First-principles data

BAl2InSb2As2 (space group Amm2) was studied in DFT-r2SCAN, where its E_mix (ref. BAl3Sb2As2 and BIn3Sb2As2, both Amm2) equals 18.20 meV atom⁻¹.
Within DFT (LDA), SnPtS3Se (space group Pm) is found to have an average electron effective mass of 0.67 m₀.
Within PBE+D3(BJ), a nanosheet of HfTaSe2Te2 (space group Pm) (2-layer) is found to have a nearest-neighbor distance averaged over all atoms of 2.682 angstrom, a thickness t measured between outermost atomic centres of 9.882 angstrom and a mean interlayer distance of 6.395 angstrom.
Within DFT-r2SCAN, the (11-20) ordered Ga0.5Al0.5As surface (space group R3m) (t_film = 4.0 Å) is found to have an E_surf of 0.63 J/m2.
Within DFT-PBEsol, the (110) surface of CdO (space group F-43m) (5.4 Å film) is found to have an EA of 4.84 eV.
Ta substituting for Ti in TiNi3As4 (space group P-3m1) (1 in 4) was studied in DFT-PBE, where its density of states N(E) averaged over approximately EF ± 0.4 eV equals 0.487 states/eV per atom.
Within r2SCAN+rVV10, a nanosheet of Sn2SO (remark: doubtful: it includes the strain energy of another functional's geometry) is found to have an alloy formation energy referenced to the corresponding SnO and SnS sheets of 120.2 meV atom⁻¹.
the (110) zinc-blende Sn0.5Ge0.5 surface (H-passivated thin film, t = 11.0 Å) was studied in DFT-PBEsol, where its calculated electronic band gap equals 0.35 eV.
MgScB4 (space group Pmmm) was studied in DFT-PBE, where its density of states N(E) averaged over approximately EF ± 0.4 eV equals 0.192 states/eV per atom.
Within DFT-PBE, the (11-20) ordered Si0.5Ge0.25Sn0.25 surface (space group R3m) (H-passivated thin film, t = 10.3 Å) is found to have an EA of 3.58 eV.
Within DFT-PBEsol, HfMoN2 (space group P-6m2) is found to have a unit cell dimension a of 2.929 angstrom, a cell parameter along the c axis of 5.778 angstrom, a ρ_calc of 11.70 g/cm3, a nearest-neighbor distance averaged over all atoms of 2.189 angstrom and a mean bond length at the Hf site for 6-fold coordination of 2.298 angstrom.
Within DFT-HSE06, the (11-20) GaVC2 surface (space group P63mc) (t_film = 5.0 Å) is found to have an EA of 3.86 eV.
ordered PbSi1.25Ge0.75 (space group P3m1) was studied in PET-OMat-S (machine-learned potential), where its highest Γ-point phonon frequency of the simulation cell equals 337.2 1/cm and its E_mix (ref. PbGe2 and PbSi2, both P-6m2) equals 18.64 meV atom⁻¹.
A nanosheet of BiSbTe3 (space group P2/m) (2-layer) was studied in r2SCAN+D4, where its calculated direct gap Eg,dir equals 0.730 eV.
Within DFT-r2SCAN, Al replacing Zn in MnZnS2 (space group Cm) (site fraction 1/8) (remark: doubtful: it includes the strain energy of another functional's geometry) is found to have a substitution energy of 0.69 eV.
A nanosheet of 2H-stannic sulfide (3-layer) was studied in DFT (LDA), where its calculated electronic band gap equals 1.29 eV. Experiment gives SnS2 (P-3m1) a band gap of 2.27 eV (monolayer).
Within DFT-PBE, Al3As2Sb (space group I-4m2) is found to have a ΔHf of -0.35 eV atom⁻¹.
A nanosheet of WSSe (space group R3m) (3-layer) was studied in PBE+D3(BJ), where its cleavage energy equals 0.65 J/m2.
The (110) surface of CrTaO4 (chromium(III) tantalate) (space group I41md) (t_film = 9.3 Å) was studied in r2SCAN+rVV10, where its magnetization M equals 0.50 Bohr magnetons per atom.
the (110) HfPdAl surface (space group F-43m) (t_film = 10.9 Å) was studied in DFT-PBEsol, where its nearest-neighbor distance averaged over all atoms equals 2.586 angstrom, its distance between the top and bottom atomic planes of the slab equals 8.500 angstrom and its shortest nearest-neighbor distance equals 2.537 angstrom.
Within DFT-r2SCAN, a neutral vacancy on the Si sublattice (next to 1 Ge, 3 Mo, 2 Nb and 4 Si) in ordered NbMoGe1.5Si2.5 (space group Amm2) (supercell of 36 atoms) is found to have an average nearest-neighbor outward relaxation at the defect site of 0.034 angstrom and a max. displacement of host atoms of 0.118 angstrom.
A sheet of BiSbTe2Se was studied in revPBE+D3(BJ), where its valence band maximum below the vacuum level equals 5.27 eV.
RuIr (space group P-6m2) was studied in PET-MAD-S 1.6 (machine-learned potential), where its volume per atom equals 13.9 Å3/atom.
Within DFT-PBE, VInB2O6 (space group R-3) is found to have a ρ_calc of 4.695 g/cm3, a nearest-neighbor distance averaged over all atoms of 1.535 angstrom, a unit cell dimension a of 4.776 angstrom, a cell parameter along the c axis of 15.22 angstrom, a mean bond length at the In site for 6-fold coordination of 2.210 angstrom and a mean bond length at the V site for 6-fold coordination of 2.041 angstrom.
Within DFT-PBE, beta-trigermanium tetranitride (space group P63/m) is found to have a calculated electronic band gap of 1.94 eV.
Within DFT-PBEsol, the (110) surface of AgCoAl (space group I4mm) (6.1 Å film) is found to have an E_surf of 1.75 J/m2.
WSiC2 (space group P63mc) was studied in DFT-PBEsol, where its volume per atom equals 11.5 Å3/atom.
Within RPBE, the (100) CuMgS2 surface (space group C2/m) (t_film = 13.3 Å) is found to have a vacuum work function of 5.08 eV.
Within PBE+D3(BJ), a nanosheet of ordered WS1.5Se0.5 (space group P2/m) (number of layers: 1) (remark: doubtful) is found to have a valence band maximum below the vacuum level of 5.30 eV.
Within DFT-PBE, a neutral vacancy on the Al sublattice (site 2 of 2) in ScGaAlN3 (space group P3m1) (supercell of 36 atoms) (remark: doubtful: the moment doesn't fit the electron count, so bands are partly filled on this k-mesh) is found to have a calculated largest energy gap near the Fermi level of 2.162 eV and a calculated gap between the highest occupied and lowest unoccupied levels of 0.000 eV.
A neutral interstitial Li atom in rock-salt barium monosulfide (space group Fm-3m) (supercell of 32 atoms) was studied in DFT-PBE, where its max. displacement of host atoms equals 0.259 angstrom.
A neutral vacancy on the Si sublattice (next to 5 Ge and 5 W) in WGeSi (space group Cm) (supercell of 36 atoms) was studied in DFT-PBEsol, where its density of states N(E) averaged over approximately EF ± 0.4 eV equals 0.310 states/eV per atom.